Computed values

Q: What does r2SCAN meta-GGA give for the PtRhMg2 (1 1 1) surface (Fm-3m) (half a plane of Pt termination above Mg)?
A: The half the trace of the surface stress tensor (tensile positive) is 1.3 N/m.

Q: What does r2SCAN+rVV10 with HSE06 band edges give for O replacing S in BaS3 (P-421m) (at (0.18, 0.68, 0.48) on a 4e lattice site) (remark: further charges may be stable)?
A: The ZPL position for electron capture by a center of charge +1 is 1.91 eV, the d_FC (electron capture, initial charge state +1) is 0.52 eV, the average vibrational quantum for electron capture by a centre of charge +1 is 52 meV, the Huang–Rhys factor (lower bound) for electron capture in the +1 charge state is 9.9, the classical electron capture barrier for charge state +1 is 0.93 eV and the peak emission energy E_em for electron capture at charge +1 (if radiative) is 1.39 eV.

Q: What does r2SCAN meta-GGA give for the AuYSi (10-10) surface (P63/mmc) (Au (out of AuSi) termination above Si (out of AuSi) and 2 Y)?
A: The half the trace of the surface stress tensor (tensile positive) is 0.5 N/m.

Q: What does HSE06 hybrid DFT give for S replacing N in c-Zr3N4 (I-43d)?
A: The (+/0) CTL above the VBM is 1.56 eV and the (+/0) CTL below the CBM is 0.00 eV.

Q: What does r2SCAN+rVV10 with HSE06 band edges give for F replacing Te in Sc2Te3 (Fddd) (Wyckoff position 16e (0.38, 0.12, 0.12), at the chemical potential limit most favorable to the defect)?
A: The formation energy with the Fermi level at midgap is 1.21 eV.

Experiment gives Zn2SnO4 (Fd-3m) an electron affinity of 4.33 eV.
Q: What does r2SCAN meta-GGA give for the (001) surface of Zn2SnO4 (P4122) (ending in half a plane of Zn over ZnSnO4, from the bulk band edges)?
A: The EA is 4.48 eV.

Q: What does r2SCAN+rVV10 with HSE06 band edges give for In vacancy in AgCd2InSe4 (I-42m) (remark: further charges may be stable)?
A: The (2+/0) CTL above the VBM is 0.21 eV, the (2+/0) CTL below the CBM is 0.98 eV, the (0/−) CTL above the VBM is 0.70 eV, the (0/−) CTL below the CBM is 0.49 eV, the (−/2−) CTL above the VBM is 0.93 eV and the (−/2−) CTL below the CBM is 0.27 eV.

Task: estimate the DD-RSH-CAM result for a Mg-on-Zn antisite in ordered Mg0.25Hg0.25Zn0.5S (I-42m) (remark: further charges may be stable).
Answer: (2+/0) CTL above the VBM 0.11 eV and (2+/0) CTL below the CBM 3.19 eV